Calculated properties

Crystal; Symmetry; Functional; net magnetization [μ_B/atom]
Ni6CuSb; P-6m2; r2SCAN; 0.0